Q: What does PBEsol give for tetragonal CoNi5(110) in P4/mmm (slab thickness = 6.9 Å)?
A: The density of states N(E) averaged over approximately EF ± 0.2 eV is 1.511 states/eV per atom, the spin polarisation near the Fermi level is -79.83 % and the maximum atom-resolved spin moment is 1.898 Bohr magnetons.